Calculated properties

rev-vdW-DF2 predicts that 1T-vanadium(IV) sulfide has a bulk elastic modulus of 50 GPa.
MS2 predicts that Nb2V2TaSi10 [I4/mmm] (at a pressure of 7.5 GPa) has a density of states N(E) averaged over approximately EF ± 0.4 eV of 0.352 states/eV per atom.